First-principles data

MACE-MPA-0 (machine-learned potential) gives CuCo2Nb (P3m1) a Voigt–Reuss–Hill shear modulus of 42.21 GPa, a VRH-averaged elastic modulus E of 115.1 GPa, a second-order elastic constant C11 of 210.8 GPa, a second-order elastic constant C12 of 159.9 GPa, a second-order elastic constant C13 of 70.06 GPa and a second-order elastic constant C33 of 248.1 GPa.

MACE-MPA-0+D3(BJ) (machine-learned potential) predicts that YSc2N3 (P-3m1) has a Voigt–Reuss–Hill shear modulus of 152.1 GPa, a VRH-averaged elastic modulus E of 359.8 GPa, a second-order elastic constant C11 of 382.9 GPa, a second-order elastic constant C12 of 87.21 GPa, a second-order elastic constant C13 of 89.20 GPa and a second-order elastic constant C33 of 403.4 GPa.